Simulation summary

Task: estimate the r2SCAN+rVV10 result for a surface Y atom (bonded to 4 O and 2 F; 1.0 Å below the surface's top heavy atom; one of 3 alike) of fluorinated (111)-oriented bixbyite Y2O3 surface with 3.1 μ-F per nm².
Answer: minimum Y–O bond length 2.14 Å, distance from Y to its farthest bonded O neighbor 2.36 Å, minimum Y–F bond length 2.33 Å and distance from Y to its farthest bonded F neighbor 2.43 Å